Task: estimate the r²SCAN+rVV10 shifted to the HSE06 gap result for Ba₂KAsO (P4/mmm).
Answer: ordinary refractive index at 589 nm 2.88 and refractive index n in the crystallographic c direction at λ = 589 nm 2.89

Q: What does r²SCAN shifted to the HSE06 gap give for ScSbO₄ (C2/c)?
A: The nb(589 nm) is 2.04, the 589 nm refractive index for polarization 53° off the c-axis is 2.05 and the n (λ = 589 nm, E at 12° to a) is 2.11.

Task: estimate the r²SCAN+U shifted to the HSE06 gap result for VNiMg₁₄O₁₆ (Pmmm).
Answer: index of refraction along a at a wavelength of 589 nm 1.77, nb(589 nm) 1.75 and refractive index n in the crystallographic c direction at λ = 589 nm 1.75

Q: What does r²SCAN shifted to the HSE06 gap give for WBiYO₆ (P3̄1c)?
A: The ordinary refractive index at 589 nm is 2.46 and the refractive index n in the crystallographic c direction at λ = 589 nm is 2.41.

Task: estimate the r²SCAN+rVV10 shifted to the HSE06 gap result for C14H11BrO2S (P21).
Answer: n (λ = 589 nm, E at 6° to a) 1.73, nb(589 nm) 1.99 and refractive index at 589 nm nearly normal to the ab plane 2.70

Q: What does r²SCAN shifted to the HSE06 gap give for TaCsTeO₆ (P312)?
A: The ordinary refractive index at 589 nm is 1.85 and the refractive index n in the crystallographic c direction at λ = 589 nm is 1.74.

Q: What does r²SCAN+U shifted to the HSE06 gap give for La5MnOs3O16 (P-1)?
A: The n (λ = 589 nm, E at 46° to a) is 2.55, the refractive index at 589 nm in a direction 40° from the b axis is 2.68 and the 589 nm refractive index for polarization 15° off the c-axis is 2.91.

Task: estimate the r²SCAN shifted to the HSE06 gap result for Gd4Zr3O12 (P1).
Answer: 589 nm refractive index for polarization 58° off the c-axis 2.03, n (λ = 589 nm, E at 29° to a) 2.07 and 589 nm refractive index for polarization 33° off the c-axis 2.08

Task: estimate the r²SCAN+rVV10 shifted to the HSE06 gap result for Tm₂K₃SbTe₆ (C2/m).
Answer: index of refraction at 589 nm for light polarized perpendicular to the ab-plane 2.89, nb(589 nm) 3.44 and index of refraction along a at a wavelength of 589 nm 3.44

Q: What does r²SCAN+rVV10 shifted to the HSE06 gap give for Ag₂Te₂O₅ (Ima2)?
A: The index of refraction along a at a wavelength of 589 nm is 2.43, the nb(589 nm) is 2.32 and the refractive index n in the crystallographic c direction at λ = 589 nm is 2.24.

Q: What does r²SCAN+rVV10 shifted to the HSE06 gap give for MgH₂P₂O₆·4H₂O (P1̄)?
A: The refractive index at 589 nm in a direction 33° from the b axis is 1.53, the 589 nm refractive index for polarization 61° off the c-axis is 1.56 and the 589 nm refractive index for polarization 34° off the c-axis is 1.58.

Task: estimate the r²SCAN shifted to the HSE06 gap + SOC result for BiGaIr2S6 (P21/m).
Answer: 589 nm refractive index for polarization 21° off the c-axis 3.68, n (λ = 589 nm, E at 47° to a) 3.85 and nb(589 nm) 4.04

Q: What does r²SCAN+rVV10 shifted to the HSE06 gap give for NaPuCl4 (P4/mmm)?
A: The ordinary refractive index at 589 nm is 1.79 and the refractive index n in the crystallographic c direction at λ = 589 nm is 1.76.

Q: What does r²SCAN shifted to the HSE06 gap give for Na3TmY2S6 (C2/m)?
A: The index of refraction at 589 nm for light polarized perpendicular to the ab-plane is 2.21, the index of refraction along a at a wavelength of 589 nm is 2.34 and the nb(589 nm) is 2.34.

Task: estimate the r²SCAN shifted to the HSE06 gap result for MnCu₂GeS₄ (I4̄2m).
Answer: ordinary refractive index at 589 nm 3.00 and refractive index n in the crystallographic c direction at λ = 589 nm 3.13

Q: What does r²SCAN+U shifted to the HSE06 gap give for ZnV3O8 (Cm)?
A: The nb(589 nm) is 1.79, the 589 nm refractive index for polarization 4° off the c-axis is 2.03 and the RI at 589 nm (almost normal to the bc plane) is 3.16.

Task: estimate the r²SCAN+rVV10 shifted to the HSE06 gap result for C₈H₁₄F₂O₅ (P1̄).
Answer: n (λ = 589 nm, E at 34° to a) 1.53, refractive index at 589 nm in a direction 40° from the b axis 1.54 and 589 nm refractive index for polarization 44° off the c-axis 1.55

Q: What does r²SCAN shifted to the HSE06 gap give for EuK₃Si₂O₇ (P6₃/mmc)?
A: The ordinary refractive index at 589 nm is 1.59 and the refractive index n in the crystallographic c direction at λ = 589 nm is 1.60.
As measured, EuK3Si2O7 (type A) has a refractive index of 1.713 (single crystal, in the basal plane) and a refractive index of 1.709 (single crystal, along c).

Task: estimate the r²SCAN+rVV10 shifted to the HSE06 gap result for Al₂Na₂Te₃S (C2).
Answer: index of refraction along a at a wavelength of 589 nm 2.37, nb(589 nm) 2.48 and index of refraction at 589 nm for light polarized perpendicular to the ab-plane 2.51

Task: estimate the r²SCAN+rVV10 shifted to the HSE06 gap result for zero-dimensional perovskite tetracesium lead hexabromide (R3̄c).
Answer: ordinary refractive index at 589 nm 1.84 and refractive index n in the crystallographic c direction at λ = 589 nm 1.85

Task: estimate the r²SCAN shifted to the HSE06 gap result for KLiZrS3 (P21/m).
Answer: n (λ = 589 nm, E at 22° to a) 2.31, 589 nm refractive index for polarization 40° off the c-axis 2.53 and nb(589 nm) 2.66

Q: What does r²SCAN shifted to the HSE06 gap give for CrAlGd₃S₇ (P1)?
A: The 589 nm refractive index for polarization 29° off the c-axis is 2.61, the refractive index at 589 nm in a direction 12° from the b axis is 2.66 and the n (λ = 589 nm, E at 19° to a) is 3.00.

Q: What does r²SCAN shifted to the HSE06 gap give for TlIrTeO6 (Imma)?
A: The index of refraction along a at a wavelength of 589 nm is 3.80, the nb(589 nm) is 2.40 and the refractive index n in the crystallographic c direction at λ = 589 nm is 2.37.

Task: estimate the r²SCAN shifted to the HSE06 gap result for Sn₂IF₃ (Cmcm).
Answer: index of refraction along a at a wavelength of 589 nm 2.34, nb(589 nm) 2.15 and refractive index n in the crystallographic c direction at λ = 589 nm 2.32